{"compound": "bare Co(0001) surface relative to amorphous SiO2 with 4.1 OH nm⁻²", "system": "initial uptake of bis(acetylacetonato)dicarbonylruthenium with no inhibitor, at 10 Pa precursor", "method": "transition-state theory on rev-vdW-DF2//r2SCAN+rVV10 (no better than guessing on published processes)", "remark": "this method missed its lab check on sticking probabilities; first steps on ideal surfaces, not a film's selectivity; one patch of a glass that a learned potential made; the limits are for a further step that takes 1 s or no time; the slab has a lower form; this approach missed its lab check on selectivity; uptake on Co(0001) may be too high; uptake on SiO2 is rough", "lower limit of log10 of the uptake rate on Co(0001) over that on SiO2 (150 °C)": 6.8, "upper limit of log10 of the uptake rate on Co(0001) over that on SiO2 (150 °C)": 12.8}
{"compound": "monoclinic HfO2(001) (aminated, bridging NH2: 3.8 nm⁻², bridging OH: 3.8 nm⁻²)", "system": "reaction C4H9S* → C4H8 + S* + H* at a full inhibitor layer of butanethiol (bound by BuSH + NH2* → C4H9S* + NH3; 3.8 per nm²), in-plane cell area 1.06 nm²", "method": "transition-state theory on HSE06-D3(BJ)//r2SCAN+rVV10", "remark": "r2SCAN+rVV10 missed its lab check on layers' densities and losses; a higher saddle may lie on the way; other bonds change too; the slab has a lower form; with estimated vibrations", "log10 of the net rate per site in s⁻¹, ignoring competing reactions (150 °C)": -22.4, "log10 of the net rate per site in s⁻¹, ignoring competing reactions (250 °C)": -15.5, "log10 of the net rate per site in s⁻¹, ignoring competing reactions (350 °C)": -10.8, "log10 of the net rate per site in s⁻¹, ignoring competing reactions (450 °C)": -7.4}